Computed values

Calculations on Zn(C2H5)2 on the hfac-covered Rh(111) surface (1.3 hfac nm⁻²) (1.57 nm² cell, hfac: hexafluoroacetylacetonate) with rev-vdW-DF2 (remark: an adsorbed state may be short-lived; it may split as it lands) yield a Bader net charge Q_ads of 0.32 e, a ΔWF on adsorption of -0.54 eV and a highest adsorbate normal-mode frequency (harmonic approximation) of 3035 cm⁻¹.